{"compound": "low-density a-InGaZnO4 (ρ = 4.75 g/cm³)", "system": "In atom (with a share of the trapped electrons; neighbours O at 2.14, 2.20 and 2.38 Å; nearest metal Zn at 2.75 Å; 3.74 Å from the defect) at an O vacancy holding one H (charge -1; as H on metal; the missing O was bonded to 2 In and 1 Ga; nearest metals Ga at 1.7 Å, In at 1.9 Å, Ga at 3.3 Å, Zn at 3.6 Å and In at 3.7 Å)", "method": "LAK on r²SCAN geometries", "remark": "such values missed their lab check, which had only other elements; a learned potential made the glass; it may ionize in a larger cell; metals trap two of the electrons, and in HSE06 such forms are almost never as stable as charge +1", "¹¹⁵In NMR quadrupolar coupling parameter C_Q [MHz]": 249, "EFG asymmetry parameter η": 0.65}